Simulation summary

Q: What does HSE12s give for GeNiPd (space group P4/nmm, tetragonal) (under biaxial strain of +0.75% in the (110) plane)?
A: The calculated energy band gap is 0.0 eV.

Task: estimate the PBEsol result for ordered TiNiGe₀.₅Si₀.₅ (space group R3m, rhombohedral).
Answer: volume 14 Å³/atom